When O interstitial near the amorphous Al₂O₃/amorphous SiO₂ interface (2.7 Å into the amorphous Al2O3 from interface 1, bonded to 1 Al + 1 Si at charge 0, bonded to 3 Al at charge -2) is calculated with TASK (remark: one site in one model; a metastable level in HSE06; the defect moves or rebonds away from this site; its depth differs with its charge; the same calculation in HSE06 missed its lab check), the 0/-1 trap level above the valence band edge of amorphous Al₂O₃ is 0.89 eV. When an O vacancy near the interface of amorphous Al₂O₃ on monolayer WSe₂ (4.1 Å into the amorphous Al2O3 from interface 1, at a site bonded to 4 Al) is calculated with HSE06+D3(BJ) (remark: one site in one model; one charge is only metastable; the glass itself may hold the carrier; includes a wider rearrangement of the stack; not converged with the cell's size; an unsure charge correction; a lower structure may be missing; this method missed its lab check), the +2/0 trap level above the valence band edge of amorphous Al₂O₃ is 4.50 eV and the energy from the +2/0 transition level up to the amorphous Al₂O₃ CBM is 0.94 eV. When a Ga dangling bond (backed by two Sb and one O) near the interface of Al2O3 on Ga-terminated GaSb(001) (0.0 Å into the GaSb from interface 1, the upper cation-terminated (001) face of GaSb against Al2O3) is calculated with DFT-HSE06 (remark: one site in one model; a metastable level; this method failed its lab check on Si and SiC), the 0/-1 trap level above the valence band edge of amorphous Al₂O₃ is 3.36 eV and the energy from the 0/-1 transition level up to the amorphous Al₂O₃ CBM is 2.08 eV. When a near-interface O_i at the GaN(0001)/Al₂O₃ interface (5.9 Å into the GaN from interface 1, the Ga face, (0001), of GaN against Al2O3, bonded to 4 Ga at charge +2, bonded to 3 Ga + 1 N at charge 0) is calculated with DFT-HSE06 (remark: one site in one model; includes a wider rearrangement of the stack; the defect moves or rebonds away from this site; this method missed its lab check), the +1/0 trap level above the valence band edge of amorphous Al₂O₃ is 1.94 eV and the energy from the +1/0 transition level up to the amorphous Al₂O₃ CBM is 3.50 eV.